Calculated properties

| Compound | Space group | System | Theory | IP [eV] |
|---|---|---|---|---|
| ZrF4 | Ccce | sheet, 1 layer | HSE06+D3 | 11.54 |